- an O vacancy with added N near the interface of Al2O3 on cation-terminated In0.5Ga0.5As(001), 0.1 Å into the In0.5Ga0.5As from interface 1, the upper cation-terminated (001) face of In0.5Ga0.5As against Al2O3: DFT (r2SCAN) (remark: one site in one model; shallow levels aren't counted; includes a wider rearrangement of the stack) stable charge across the gap of In0.5Ga0.5As 1 e
- amorphous In-Ga-Zn oxide (In:Ga:Zn = 5:1:6), In atom (bonded to 5 O; 2.83 Å from the defect) at an O vacancy (charge +2; the missing O was bonded to 3 In and 1 Ga; nearest metals In at 2.4 Å, In at 2.5 Å, Ga at 2.6 Å, In at 2.8 Å and Zn at 3.4 Å): LAK on r²SCAN geometries (remark: such values missed their lab check, which had only other elements; a learned potential made the glass) quadrupole coupling C_Q of ¹¹⁵In 252 MHz
- bare MgO(100), band of the rock of CH3 bonded to Si (mixed with the antisymmetric Si-C stretch of CH3 bonded to Si; the 3rd highest in wavenumber of 3 such; one mode per cell) at the reacting site after the step SiMe3(NMe2) → SiMe3* + NMe2*, 1.4 nm² cell: rev-vdW-DF2 (remark: such values missed their lab check in r2SCAN+rVV10; the product may have lower forms) harmonic wavenumber 677 cm-1
- the gas-phase protolysis MoH2Cp2 + (CH3)3CNH2 → MoH((CH3)3CNH)Cp2 + H2: ωB97M-V//ωB97X-D3(BJ) Eckart tunneling factor at the highest transition state (100 °C) 1.2, Eckart tunneling factor at the highest transition state (200 °C) 1.1, Eckart tunneling factor at the highest transition state (300 °C) 1.1, Eckart tunneling factor at the highest transition state (400 °C) 1.1
- WN (space group Pm-3m), Ga replacing W (Ga<sub>W</sub>), rich limits set by the pure elements or spontaneous vacancies, ignoring other compounds: PBEsol on r²SCAN geometries (remark: not checked against measurements) solution energy (W-rich, Ga from bulk Ga) 2.73 eV, solution energy (N-rich, Ga from bulk Ga) 1.63 eV
- InP (space group F-43m), C on In's site at the In core of the 30° Shockley partial, Burgers vector 1/6⟨112⟩, line along ⟨110⟩, glide plane (111), core structure: glide set, with its core atoms paired along the line, one defect per 16.7 Å of line: HSE06 on r²SCAN geometries (remark: not checked against measurements) most stable charge state (at the core, Fermi level 65% of the way up the gap) 1 e, most stable charge state (in the bulk, Fermi level 65% of the way up the gap) 1 e, transition level above the bulk valence band (+1/0, in the bulk) 1.07 eV, transition level above the bulk valence band (0/-1, in the bulk) 1.28 eV
- single platinum adatom at a close-packed step of V(110): transition-state theory on RPBE with PBEsol's prefactor (remark: the same calculation in r2SCAN+rVV10 missed its lab check on barriers; the program warned about an electronic state) rate per path of hopping on the terrace (25 °C) 82000 s⁻¹, rate per path of hopping on the terrace (100 °C) 2.3e+06 s⁻¹, rate per path of hopping on the terrace (250 °C) 1e+08 s⁻¹, rate per path of hopping on the terrace (400 °C) 8.6e+08 s⁻¹
- amorphous Ga<sub>2</sub>O<sub>3</sub>, O atom (bonded to 2 Ga; to 3 Ga without the defect; 1.91 Å from the defect) at interstitial H (charge +1; as a hydroxyl; nearest metals Ga at 2.4 Å, Ga at 2.5 Å, Ga at 2.5 Å, Ga at 2.6 Å and Ga at 3.0 Å): LAK on r²SCAN geometries (remark: such values missed their lab check; a learned potential made the glass) quadrupole coupling C_Q of ¹⁷O -3.52 MHz
- aqueous cleavage of the Hf-O bond of Hf(OH)3-OZr(OH)3 (a cluster model of doped or mixed HfO2) by F⁻, 3 further explicit waters, etchant at 1 mol/L, a path on which the metal first binds the new group: ωB97M-V/SMD//B3LYP-D4 (remark: this method missed its lab check; the metal has fewer neighbors than in many solids, so may react far more easily than its film; the metal may hold too few waters; ωB97M-V's barriers on metals are below measured ones; forms with a further bridge, which can be much lower, were left out) continuum solvation part of the Gibbs energy barrier at 25 °C 2.9 kJ/mol, zero-point part of the Gibbs energy barrier at 25 °C 4.5 kJ/mol
- monoclinic ZrO<sub>2</sub>, C replacing O complexed with C replacing O (C<sub>O</sub>–C<sub>O</sub>), charge -1, spin 1/2, on the O site with 4 Zr at a mean 2.21 Å and the O site with 3 Zr at a mean 2.09 Å, about C1 symmetry, nucleus: Zr with 6 O at 2.03 to 2.51 Å and 1 C at 2.26 Å, 2.26 Å from the atom with the most spin: PBEsol on HSE06 geometries (remark: hardly checked against measurements for such a metal; this charge is never the stable one; much of the isotropic part may be the PAW potential's error; the isotropic part is numerically unsure by about 3 MHz; the orbital term is left out, and may be large; the isotropic part lacks core polarization) isotropic ⁹¹Zr hyperfine coupling a 20.6 MHz
- Si<sub>3</sub>Ge (P-4m2) doped with bismuth to 1.9×10²⁰ cm⁻³ (0.521% of the silicon sites), ordered alloy, periodic array of neutral dopants, site beside 2 Si and 2 Ge, at the undoped r2SCAN lattice, site symmetry mm2, no spin-orbit coupling: LAK on r²SCAN geometries (remark: the same calculation in HSE06 missed its lab check; another form is close in energy, and other methods may prefer it; the sampled k-points may miss some valleys) optical effective mass (undoped host with as many electrons in jellium) 0.444 m_e, unscreened plasma energy (undoped host with as many electrons in jellium) 0.765 eV
- bare (110)-oriented molybdenum surface, ordered monolayer of the carboxylic acid C7H5F9O2 (R-COOH → RCOO* + ½ H2, R = 1H,1H,2H,2H-perfluorohexyl), 3.58 molecules per nm², 1 per cell: rev-vdW-DF2 (remark: not checked against measurements) work function of the uncoated surface 4.86 eV
- gaseous ReO2(OMe), name: methoxodioxorhenium: G0W0@ωB97X-D3(BJ)//ωB97X-D3(BJ) (remark: not checked against measurements) binding energy of occupied level 13 (counted from the highest, with levels of like energy grouped) 28.6 eV, binding energy of occupied level 14 (counted from the highest, with levels of like energy grouped) 29.2 eV, binding energy of occupied level 15 (counted from the highest, with levels of like energy grouped) 32.3 eV
- amorphous InGaZnO<sub>4</sub> with no adsorbates, band of the Al-O stretch of O bonded to Al and two Zn (one mode per cell) at the reacting site after the step AlMe2* → AlMe* + Me* (earlier: AlMe3 monomer dissociates at its bond to Me), 1.2 nm² cell: rev-vdW-DF2 (remark: not checked against measurements; one small patch, and a learned potential made the glass; the product may have lower forms) infrared intensity (per cell, field normal to the surface) 64 km/mol
- α-cristobalite SiO2(101) with 4.9 single silanols per nm², band of the Si-O stretch of OH bonded to Si (the lower in wavenumber of 2 such; 3 modes per cell) at the reacting site after the step Ge-O-H* + HfCl4 → Ge-O-HfCl3* + HCl (earlier: GeCl4 binds at O-H and loses Cl as HCl, then H2O replaces the grafted group's Cl with OH, releasing HCl (three times)), 1.6 nm² cell: r²SCAN+rVV10 (remark: such values missed their lab check in r2SCAN+rVV10; the product may have lower forms) harmonic wavenumber of the band's lowest mode 900 cm-1, harmonic wavenumber of the band's highest mode 950 cm-1, harmonic wavenumber (as seen by a field normal to the surface) 922 cm-1, harmonic wavenumber (as seen by a field parallel to the surface) 908 cm-1
- gas-phase addition Nb((CH<sub>3</sub>)<sub>3</sub>CN)(N(CH<sub>3</sub>)<sub>2</sub>)3 + SiH<sub>2</sub>Cl<sub>2</sub> → Nb(SiH<sub>2</sub>ClNC(CH<sub>3</sub>)<sub>3</sub>)(N(CH<sub>3</sub>)<sub>2</sub>)3Cl: transition-state theory with Eckart tunneling on PW6B95-D3(BJ)//ωB97X-D3(BJ) (remark: not checked against measurements; a far lower saddle may exist; overstated, as the saddle lies below the reactants; may be far slower at low pressure) log10 of the rate constant in cm³ molecule⁻¹ s⁻¹ (100 °C, high-pressure limit) -14.4, log10 of the rate constant in cm³ molecule⁻¹ s⁻¹ (200 °C, high-pressure limit) -14.8, log10 of the rate constant in cm³ molecule⁻¹ s⁻¹ (300 °C, high-pressure limit) -15.0, log10 of the rate constant in cm³ molecule⁻¹ s⁻¹ (400 °C, high-pressure limit) -15.1
- clean C54-TiSi<sub>2</sub>(001), Br atom (bonded to Ti of the surface; one of 2 alike) of reacted SiBr4 (split into Br2Si (on Si and Ti) and 2 × Br (on Ti)), coverage 0.64 per nm²: PBEsol ΔSCF on r²SCAN+rVV10 geometries (remark: not checked against measurements; the thin slab distorts; the surface is metastable, as it has a lower form; other products may be lower) core-level Br 3d5/2 binding-energy shift (relative to Br bonded to Si in gaseous SiBr4, after adding the adsorbate-free surface's work function) -4.26 eV
- Cr_1 on Cu(100): transition-state theory on RPBE with r²SCAN+rVV10's prefactor (remark: the same calculation in r2SCAN+rVV10 missed its lab check on barriers) rate per path of hopping in the easiest direction (25 °C) 1.8e+06 s⁻¹, rate per path of hopping in the easiest direction (100 °C) 3.2e+07 s⁻¹, rate per path of hopping in the easiest direction (250 °C) 8.7e+08 s⁻¹, rate per path of hopping in the easiest direction (400 °C) 5.4e+09 s⁻¹
- a-MgSiO<sub>3</sub>, one Kr atom: transition-state theory on r²SCAN+rVV10 (remark: not checked against measurements; a learned potential made the glass; uncertain by an order of magnitude or more; a real film may be far more permeable; in some cells a lower path may be missing, or counted from a lower form of the glass, or one of the path's saddles is unconfirmed, so the barrier may be too low) log10 of the permeability in mol/(m s Pa) (dilute gas, 25 °C, median over 5 cells) -85.7, log10 of the permeability in mol/(m s Pa) (dilute gas, 200 °C, median over 5 cells) -59.4, log10 of the permeability in mol/(m s Pa) (dilute gas, 400 °C, median over 5 cells) -46.1, log10 of the permeability in mol/(m s Pa) (dilute gas, 900 °C, median over 5 cells) -32.6
- clean AlN(0001)-2×2 with Al adatoms, neutral As atom on N's site, 1.00 nm² cell: r²SCAN+rVV10 Hirshfeld charge of the As atom (in the sixth atomic layer) -0.19 e
- Rh(acac)(cod) adsorbed on Rh(111) precovered with 11.4 Al per nm², 1.57 nm² cell, acac: acetylacetonate, cod: 1,5-cyclooctadiene: r²SCAN+rVV10//rev-vdW-DF2 (remark: the same calculation in rev-vdW-DF2 missed its lab check on clean surfaces; a bond is so stretched that an adsorbate may be little more than its pieces; the layer has a lower arrangement that the search missed; the search may have missed a lower arrangement of the layer; the slab's lower magnetic state isn't used) adsorption energy (negative if bound) -4.54 eV
- amorphous gallium zinc oxide with an atomic Ga:Zn ratio of 1:5, O atom (neighbours Ga at 1.85 Å (which has 4 O), Zn at 1.93 Å (4 O), Zn at 1.93 Å (4 O)), defect-free, quenched sample 4, 1 eV broadening, energy scale calibrated to ZnO's measured peak: r²SCAN with a full core hole (remark: not checked against measurements; a learned potential made the glass) peak cross-section of the O K-edge absorption (1st of 2 peaks) 1.03 Mb, peak cross-section of the O K-edge absorption (2nd of 2 peaks) 1.01 Mb
- zinc-blende GeSi (space group F-43m), Cd on Si's site, ordered model, charge -2, no free-carrier scattering, 1e20 defects/cm³: HSE06 (partly with r²SCAN force constants) + T-matrix and Boltzmann transport (remark: the same calculation in r2SCAN missed its lab check on dopants that give free carriers; the real, disordered material conducts heat much less well) lattice thermal conductivity at 300 K (with only the defect's mass change) 64.2 W/(m K), lattice thermal conductivity at 300 K (with only the defect's force-constant change) 60.0 W/(m K)
- adsorbate-free GaSb(110), etch step *Ga + *SbH2 + HF(g) → *Ga-F + SbH3(g) (HF turning SbH2 into SbH3; once the site has reacted with 2 HF), 1.58 nm² cell: transition-state theory on RPBE//r²SCAN+rVV10 (remark: not checked against measurements; a higher saddle may lie on the way; the reference surface relaxed to a lower form) log10 of the rate of crossing the barrier in s⁻¹ (from the gas at 1 Torr, per free site, 25 °C) -9.6, log10 of the rate of crossing the barrier in s⁻¹ (from the gas at 1 Torr, per free site, 250 °C) -4.5, log10 of the rate of crossing the barrier in s⁻¹ (from the gas at 1 Torr, per free site, 600 °C) -1.7, log10 of the rate constant of crossing the barrier in s⁻¹ (from the adsorbed state, 25 °C) -3.1, log10 of the rate constant of crossing the barrier in s⁻¹ (from the adsorbed state, 250 °C) 3.3
- BP on MoSSe (Se-Mo-S from the bottom) in AbA Ba stacking, sites lettered from the bottom, anions in capitals, strained to a common lattice: HSE06 on r²SCAN+rVV10 geometries (remark: not checked against measurements) theoretical band gap 1.28 eV
- monoclinic HfO2 (space group P21/c), Nb on Hf's site next to Sc on Hf's site, charge -1, spin 1/2, about C1 symmetry, nucleus: Sc with 7 O at 2.06 to 2.31 Å, part of the defect, 3.85 Å from the atom with the most spin: r²SCAN on HSE06 geometries net spin on the atom (in its Voronoi cell) 0.006 electrons
- amorphous In-Ga-Zn oxide (In:Ga:Zn = 2:3:1), Zn atom (bonded to 5 O; 3.32 Å from the defect) at an O vacancy holding two H (charge 0; as two H on metals; the missing O was bonded to 1 In, 2 Ga and 1 Zn; nearest metals Ga at 2.0 Å, Ga at 2.2 Å, In at 2.3 Å, Zn at 2.8 Å and Ga at 3.4 Å): HSE06 on r²SCAN geometries (remark: such values missed their lab check; a learned potential made the glass) quadrupole coupling C_Q of ⁶⁷Zn 20.5 MHz
- heavily antimony-doped InP (F-43m, 1.2×10²¹ dopant atoms/cm³ on 6.25% of the phosphorus sites), periodic array of neutral dopants, at the undoped r2SCAN+rVV10 lattice, no spin-orbit coupling: TASK on r²SCAN geometries (remark: not checked against measurements) shift of the valence band edge on doping (aligned at the host's cores) 0.135 eV, spectral weight kept by the valence band edge 92 %, share of the valence band edge on Sb 13 %, shift of the conduction band edge on doping (aligned at the host's cores) 0.055 eV, spectral weight kept by the conduction band edge 93 %, share of the conduction band edge on Sb 1.7 %
- elementary step N<sub>2</sub>H<sub>4</sub>* → 2 NH<sub>2</sub>* on an Ir(211) slab with 1.6 EtCp/nm² precoverage, 1.82 nm² cell: rev-vdW-DF2 (remark: not checked against measurements) reaction energy (each species adsorbed separately) -2.48 eV
- first intermediate in the aqueous oxidation of the Zn-S bond of Zn(OH)(H<sub>2</sub>O)<sub>2</sub>-SH (a cluster model of ZnS) by Br<sub>2</sub>, 3 further explicit waters, etchant at 1 mol/L, multistep oxidation; at this point: with the bond whole and no new group other than water on the metal: B3LYP-D4/C-PCM Zn-S distance (bond to the leaving group) 2.376 Å
- freestanding (001)-oriented rutile GeO<sub>2</sub> (P42/mnm) film 10 cation layers thick, 2×2 cell, with 8 H2O taken up on each face per 78 Å² cell: r²SCAN+rVV10 (remark: not checked against measurements) mean cation Bader charge in cation layer 1 (counted from the surface, mean of both faces) 2.58 e, mean cation Bader charge in cation layer 2 (counted from the surface, mean of both faces) 2.60 e, mean cation Bader charge in cation layer 3 (counted from the surface, mean of both faces) 2.59 e, mean cation Bader charge in cation layer 4 (counted from the surface, mean of both faces) 2.59 e, mean cation Bader charge in cation layer 5 (counted from the surface, mean of both faces) 2.59 e
- Ru substituting for Sc at the coincidence interface of Al3Sc(111) with Ta-terminated WC-type TaN(0001), one solute atom per 0.87 nm², matched at 1:4 surface cells, rotated by 0°, TaN strained by -1.6% and -1.6%: DFT-PBEsol (remark: the same calculation in r2SCAN missed its lab check; an idealized interface, with no sites tried inside the TaN; the conductor would break within itself first) Rice-Wang change in the work of separation per solute atom (negative if embrittling) (solute on the Al3Sc fracture surface) -0.19 eV